Compound; Symmetry; Theory; Δn(ω→0) in the IPA; Static refractive index in the independent-particle approximation
tin tungstate; P21/c; r2SCAN with independent particles and HSE06's gap, at long wavelengths; 0.132; 2.32
NaCuS; P-6m2; r2SCAN+rVV10 with independent particles and HSE06's gap, at long wavelengths; 0.524; 2.43